Q: What does MS0 give for SrZn2GaSi in I4mm (+0.8% uniaxial strain along [100])?
A: The mean density of states in a window of roughly ±0.2 eV centred on EF is 0.238 states/eV per atom, the E_strain is -0.017 meV/atom and the uniaxial stress (tension positive) is 0.736 GPa.

Task: estimate the HSE12 result for HfNb3C2N2 in Pmmm.
Answer: mean density of states in a window of roughly ±0.2 eV centred on EF 0.306 states/eV per atom

Task: estimate the LAK result for Pt7Ag in Fm-3m (on the lattice of Pt7Ni) (remark: doubtful).
Answer: mean density of states in a window of roughly ±0.2 eV centred on EF 1.217 states/eV per atom

Q: What does vdW-DF-cx give for Y2ZnSi in Amm2 (on the lattice of Y2ZnAl)?
A: The mean density of states in a window of roughly ±0.2 eV centred on EF is 1.137 states/eV per atom and the Fermi-surface average of vF is 2.423 10⁵ m/s.

Task: estimate the LDA result for La4Ag3Zn in P4/mmm (at 8 GPa).
Answer: mean density of states in a window of roughly ±0.2 eV centred on EF 1.006 states/eV per atom

Task: estimate the OFR2 result for TaIr2In in Fm-3m.
Answer: mean density of states in a window of roughly ±0.2 eV centred on EF 1.192 states/eV per atom and Fermi-surface average of vF 2.579 10⁵ m/s

Q: What does r2SCAN give for MgHfAg4 in Cmmm (at 1.5 GPa)?
A: The mean density of states in a window of roughly ±0.2 eV centred on EF is 0.380 states/eV per atom.

Q: What does HSEsol give for face-centered cubic silver (+3% biaxial strain in the (111) plane)?
A: The mean density of states in a window of roughly ±0.2 eV centred on EF is 0.235 states/eV per atom and the Fermi-surface average of vF is 16.23 10⁵ m/s.

Task: estimate the r2SCAN result for Ga2AsTe in R-3m.
Answer: mean density of states in a window of roughly ±0.2 eV centred on EF 0.262 states/eV per atom and Fermi-surface average of vF 10.12 10⁵ m/s

Q: What does HSEsol give for Nd2BiO2 in I4/mmm?
A: The mean density of states in a window of roughly ±0.2 eV centred on EF is 0.782 states/eV per atom, the spin polarization around the Fermi energy is 85.36 % and the highest spin magnetic moment among all atomic sites is 3.002 Bohr magnetons.

Task: estimate the r2SCAN result for YPd2Ge2 in I4/mmm (+1% uniaxial strain along [100], other dimensions held).
Answer: mean density of states in a window of roughly ±0.2 eV centred on EF 0.474 states/eV per atom, E_strain 0.926 meV/atom and uniaxial stress (tension positive) 1.745 GPa

Task: estimate the SOGGA11 result for ZrVPb in I4/mmm (on the lattice of ZrVSb).
Answer: mean density of states in a window of roughly ±0.2 eV centred on EF 0.814 states/eV per atom

Task: estimate the HSE06 result for BaSrPdGa in R3m (at 2 GPa).
Answer: mean density of states in a window of roughly ±0.2 eV centred on EF 0.823 states/eV per atom and Fermi-surface average of vF 3.933 10⁵ m/s

Q: What does LDA give for In3SbP2As2 in Amm2?
A: The mean density of states in a window of roughly ±0.2 eV centred on EF is 0.274 states/eV per atom.

Q: What does BEEF-vdW give for Ti4PtAg in P4/mmm?
A: The mean density of states in a window of roughly ±0.2 eV centred on EF is 0.633 states/eV per atom.

Task: estimate the HSE06 result for TaNbRh2Pt2Zn2 in C222.
Answer: mean density of states in a window of roughly ±0.2 eV centred on EF 0.161 states/eV per atom, GH 94.79 GPa, aggregate Young's modulus Y (VRH) 250.9 GPa, νH 0.324, longitudinal sound speed in the polycrystalline material 5.090 km/s and vt (polycrystal) 2.600 km/s